Within r2SCAN, BaNi4Au8 (space group I4/mmm) is found to have an E_form of -0.11 eV/atom.
Within r2SCAN, Rb3La(PO4)2 (space group P-3m1) is found to have an E_form of -2.76 eV/atom.
FrAmI3 (space group Cmcm) was studied in r²SCAN+rVV10, where its E_form equals -1.69 eV/atom.
Ba2NiCoN2 (space group Pmmm) was studied in r2SCAN, where its E_form equals -0.48 eV/atom.
Within r2SCAN, Y8CuAg2 (space group C2/m) is found to have an E_form of -0.12 eV/atom.
TaPd5Pt2 (space group Pbam) was studied in r2SCAN, where its E_form equals -0.40 eV/atom.
La5InTe4 (space group I4/m) was studied in r²SCAN+rVV10, where its E_form equals -1.61 eV/atom.
NbFeAl (space group P-62m) was studied in r2SCAN, where its E_form equals -0.18 eV/atom.
Within r2SCAN, Mn3Sn2Se2 (space group R-3m) is found to have an E_form of -0.31 eV/atom.
Tl2SnTeO6 (space group P-31c) was studied in r²SCAN+rVV10, where its E_form equals -1.33 eV/atom.
Within r²SCAN+rVV10, Sn5Te6 (space group C2/m) is found to have an E_form of -0.25 eV/atom.
Within r²SCAN+U, Ca2TiTaO6 (space group C2/m) is found to have an E_form of -3.38 eV/atom.
Within r²SCAN+rVV10, formicaite (calcium formate) is found to have an E_form of -1.59 eV/atom.
Within r²SCAN+rVV10, TlH4Cl (space group C2/m) is found to have an E_form of -0.35 eV/atom.
Within r2SCAN, Ru3Rh2Pt (space group C2/m) is found to have an E_form of 0.00 eV/atom.
C10H20N6NiO8S2 (space group P-1) was studied in r²SCAN+rVV10, where its E_form equals -0.51 eV/atom.